We ran r2SCAN on orthorhombic Nb8BaO14 (Pbam) and found that its ΔH_f is -2.78 eV per atom. When tetragonal Al3LiAs2Te2 (P-4m2) is calculated with r2SCAN, the calculated density is 3.92 g/cc, the ΔE vs. competing phases is 25 meV atom⁻¹ and the cohesive energy is 3.55 eV per atom. When a neutral Se vacancy defect (Vac_Se) in kesterite ZnAg2SiSe4 is calculated with r2SCAN, the vacancy-induced Δμ_tot is 0.00 μ_B. We ran r2SCAN with the RPA's correction on orthorhombic Pd2Nb (Immm) and found that its average vacancy-set energy with RPA correction is 2.41 eV. We ran r2SCAN on B2 GaRh(110) surface (Pm-3m) (remark: on (110), with the saddle 0.39 eV below the gas) and found that its r²SCAN barrier height E_b for dissociative chemisorption of gaseous H2 is 0 eV. We ran r2SCAN on rhombohedral Pt3La4 (R-3c) and found that its cell volume per atom is 27.9 Å3/atom. When monoclinic In2HgCu2S5 (Cm) is calculated with HSE06+D3, the ΔH_f is -0.53 eV per atom. When a neutral Sb vacancy defect (Vac_Sb) in orthorhombic ScSbTe3 (Pnma) (Sb-rich) is calculated with r2SCAN+rVV10, the E_form is 1.57 eV. We ran the study of adsorption in HSE06+D4 (starting from r2SCAN's structures) on the (001) surface of InAsTe3 (P21/m) (remark: at this coverage) and found that its ΔE_ads of H (HSE06-D4) is 0.81 eV. We ran r2SCAN on cubic PtCo7Si16 (Fm-3m) and found that its incompressibility is 197 GPa. When interstitial Cu in Sr4HfO6 (R-3c) is calculated with the study of a defect (r2SCAN, against HSE06's band edges), the defect formation enthalpy at mid-gap E_F under the growth conditions most favourable to the defect is 2.38 eV and the interstitial formation energy at mid-gap (elemental reference) is 2.38 eV. When the (310) surface of BaRu4Sn6 (I-42m) is calculated with RPBE, the surface energy γ is 0.90 J/m^2. When rhombohedral SnFe3Ge (R-3m) is calculated with r2SCAN, the maximum local magnetic moment is 2.57 μ_B, the J_s is 1.09 T, the magnitude of the spin polarisation P at the Fermi energy is 17 % and the E(lowest non-FM order) − E(FM) is 6 meV per magnetic atom. When orthorhombic Cu3Pd2La3 (Cmcm) is calculated with r2SCAN+rVV10, the incompressibility is 64 GPa. When trigonal V4Ni2O9(01-12) surface (P-3c1) is calculated with r2SCAN+rVV10, the surface energy γ is 1.49 J/m^2. We ran r2SCAN on tetragonal Pd3Ta2 (I4/mmm) and found that its magnetic moment is 0.00 μ_B/atom. We ran r2SCAN, quasi-harmonic to first order on Zr2TiO6 (Pbcn) and found that its average linear CTE at room temperature (r2SCAN) is 12.1 ppm/°C, its r²SCAN mean coefficient of linear thermal expansion (CLTE) between 300 and 1000 K is 13.6 ppm/°C, its Grüneisen γ (300 K, r²SCAN) is 1.94 and its r2SCAN thermal pressure coefficient at room temperature is 5.47 MPa/K. When cubic NiFe3N (Pm-3m) is calculated with r2SCAN+rVV10, the cell volume per atom is 10.6 Å3/atom. When 1T-TiS2 (P-3m1) is calculated with optB86b-vdW, the magnetic moment is 0.00 μ_B/atom. When pyrite-type MgSe2 (Pa-3) is calculated with r2SCAN, the computed bandgap energy is 2.08 eV. We ran the study of doping limits (r2SCAN, against HSE06's band edges) on LiNbO3-type ZnTiO3 (R3c) and found that its n-type Fermi-level pinning position below the conduction band edge is 0.91 eV and its E_F − E_V at the p-type doping limit is 2.05 eV. We ran r2SCAN on B2 CdAu (Pm-3m) and found that its magnetic moment is 0.00 μ_B/atom. When monoclinic InZr15Si16 (Cm) is calculated with r2SCAN, the ΔH_f is -0.85 eV per atom. We ran PBEsol on hexagonal IrB (iridium monoboride) (P-6m2) and found that its ΔH_f is -0.21 eV per atom.